DFT results

r2SCAN on r2SCAN+rVV10 geometries run on bare h-La₂O₃(0001), F atom (in C4F3; bonded to C; F-C 1.33 Å) of reacted hexafluorobutadiene (split into 3 × F (on La) and C4F3 (on La and O)), adsorbed at an areal density of 0.83/nm² (remark: other products may be lower; a little less sure, as it converged slowly) finished: final-state partial charge on F from Bader analysis, including the charge of the core hole = 0.06 e, ΔN_Bader of the adsorbate (core-hole state minus ground state, overestimates charge transfer) = 0.30
r2SCAN on r2SCAN+rVV10 geometries run on Si(100)-(2×1), with one F on each dimer atom, surface F atom (bonded to Si of the adsorbate; 0.2 Å below the adsorbate-free surface's top heavy atom) beside reacted SiH3(NMe2) (split into C2H8FNSi (with F from the slab, with no bond to the surface) and H (on Si)), coverage 0.85 per nm² (remark: other products may be lower) finished: F Bader charge (ground state) = -0.88 e, final-state partial charge on F from Bader analysis, including the charge of the core hole = -0.07 e
r2SCAN run on cubic calcium fluoride, lanthanum substitutional on calcium complexed with a calcium-site vacancy, charge -1, atom: F with 1 La at 2.30 Å and 2 Ca at 2.30 Å, 2.3 Å from the defect finished: net Bader charge on F in the ground state = -0.81 e, defect-induced change in the Bader charge on fluorine = 0.04 e
r2SCAN on r2SCAN+rVV10 geometries run on amorphous HfO₂ surface at a coverage of 6.7 F atoms per nm², surface F atom (bonded to Hf; 1.8 Å below the adsorbate-free surface's top heavy atom) beside intact adsorbed Mo(CO)6, adsorbed at an areal density of 0.84/nm² (remark: one small patch, and a learned potential made the glass; the surface is metastable, as it has a lower form) finished: F Bader charge (ground state) = -0.75 e, final-state partial charge on F from Bader analysis, including the charge of the core hole = 0.02 e
r2SCAN run on iridium (Fm3̄m), fluorine substituting for iridium at an off-centre position, periodic simulation cell of 108 sites finished: q_Bader(F) = -0.65 e, d_min(F-Ir) = 2.28 angstrom, distance of the fluorine atom from its nominal lattice position = 0.66 angstrom, number of nearest neighbors of the F atom = 3, defect relaxation volume = -1.3 Å³, minimum elastic dipole eigenvalue P_min = -6.5 eV
r2SCAN run on rock-salt magnesium oxide, fluorine substitutional on oxygen complexed with a nitrogen substitutional on oxygen, charge 0, atom: F with 6 Mg at 2.14 to 2.28 Å, part of the defect finished: net Bader charge on F in the ground state = -0.94 e
r2SCAN run on tetragonal tin monoxide, fluorine substitutional on oxygen complexed with the hydrogen interstitial, charge +2, atom: F with 4 Sn at 2.26 to 2.48 Å and 4 O at 2.51 to 2.72 Å, part of the defect finished: net Bader charge on F in the ground state = -0.83 e
r2SCAN run on ZrSiO4 (I41/amd), F on O's site next to a vacancy of Zr, charge -3, atom: F with 1 Si at 1.62 Å and 1 Zr at 2.42 Å, part of the defect finished: net Bader charge on F in the ground state = -0.84 e
r2SCAN on r2SCAN+rVV10 geometries run on Al(111) (clean surface), F atom (bonded to Al of the surface; one of 2 alike) of reacted MoF6 (split into F4Mo (on Al) and 2 × F (on Al)), adsorbed at an areal density of 0.91/nm² (remark: other products may be lower) finished: F Bader charge (ground state) = -0.88 e, final-state partial charge on F from Bader analysis, including the charge of the core hole = -0.07 e, ΔN_Bader of the adsorbate (core-hole state minus ground state, overestimates charge transfer) = 0.34
r2SCAN on r2SCAN+rVV10 geometries run on α-cristobalite SiO2(101) with 4.9 single silanols per nm², F atom (in F4HO2W; bonded to W; accepting 2 H bonds from O; one of 4 alike) of the adsorbed product of the step O-WF5* + H2O2 → O-WF4(OOH)* + HF (earlier: WF6 binds at O-H and loses F as HF), coverage 0.61 per nm² (remark: the product may have lower forms) finished: F Bader charge (ground state) = -0.68 e, final-state partial charge on F from Bader analysis, including the charge of the core hole = 0.02 e, ΔN_Bader of the adsorbate (core-hole state minus ground state, overestimates charge transfer) = 0.15, peak-to-peak variation of the initial-state fluorine 1s shift among like atoms = 0.23 eV
r2SCAN on r2SCAN+rVV10 geometries run on bare β-Si3N4(0001), F atom (in F3W; bonded to W; one of 2 alike) of the adsorbed product of the step WF5* → WF4* + F* (earlier: WF6 dissociates at its bond to F), coverage 0.67 per nm² (remark: the surface is metastable, as it has a lower form; the product may have lower forms; less sure, as electrons probably drifted into a level that the hole pulls down) finished: final-state partial charge on F from Bader analysis, including the charge of the core hole = 0.04 e, ΔN_Bader of the adsorbate (core-hole state minus ground state, overestimates charge transfer) = 0.54
r2SCAN run on monoclinic zirconia, fluorine substitutional on oxygen complexed with a lanthanum substitutional on zirconium, charge 0, on the O site with 3 Zr at 2.05 to 2.16 Å, atom: F with 2 Zr at 2.19 Å, 1 La at 2.46 Å and 6 O at 2.65 to 2.78 Å, part of the defect finished: net Bader charge on F in the ground state = -0.80 e
r2SCAN on r2SCAN+rVV10 geometries run on clean (110)-oriented InP surface, F atom (bonded to In of the surface) of the adsorbed product of the step WF6 → WF5* + F*, adsorbed at an areal density of 0.68/nm² (remark: the product may have lower forms) finished: F Bader charge (ground state) = -0.73 e, final-state partial charge on F from Bader analysis, including the charge of the core hole = 0.00 e, ΔN_Bader of the adsorbate (core-hole state minus ground state, overestimates charge transfer) = 0.19
r2SCAN run on palladium (Fm3̄m), diffusion of interstitial fluorine, highest-energy TS for 3D migration, F neighbors: 4 Pd (remark: run without spin, though r2SCAN would give the crystal moments) finished: q_Bader(F) = -0.66 e, fluorine atomic volume V from Bader partitioning = 8.1 Å³
r2SCAN on r2SCAN+rVV10 geometries run on TiN(111), with a full layer of NH in the places of the next N, F atom (in F2HN, which has no bond to the surface; bonded to N; one of 2 alike) of reacted NF3 (split into F2HN (with H from the slab, with no bond to the surface) and F (on Ti)), coverage 1.08 per nm² (remark: an idealized termination; other products may be lower; a charge-transfer final state, so the main line may lie higher) finished: final-state partial charge on F from Bader analysis, including the charge of the core hole = 0.10 e, ΔN_Bader of the adsorbate (core-hole state minus ground state, overestimates charge transfer) = 0.72
r2SCAN run on Nb2N (P-31m), interstitial F, another low site, F next to 6 Nb and 2 N, 2.17 Å from the nearest ideal Nb site finished: q_Bader(F) = -0.89 e, fluorine atomic volume V from Bader partitioning = 8.2 Å³
r2SCAN on r2SCAN+rVV10 geometries run on bare α-Al₂O₃ (0001) substrate, F atom (bonded to C, and to Al of the surface) of intact adsorbed CH3F, adsorbed at an areal density of 0.73/nm² finished: F Bader charge (ground state) = -0.71 e